Pt4PdNi (Cmmm); SOGGA; magnetic moment 0.2 μ_B/atom